First-principles data

[PBEsol on rescaled r2SCAN geometries] Ir in Fm-3m, cleavage through a sheet of Pt on Ir sites in the (111) plane, 3.91 Pt per nm² or 1 per 4 primitive cells of the plane, neutral cell, cut between atomic planes 2.22 Å apart (remark: not checked against measurements): change in unrelaxed cleavage energy per Pt atom with respect to the pristine crystal = -0.52 eV, maximum traction under rigid separation (estimated at the r2SCAN peak-traction opening) = 41.9 GPa, peak traction change Δσ_max/σ_max,0 relative to the pure crystal (estimated at the r²SCAN peak opening) = -6.2 %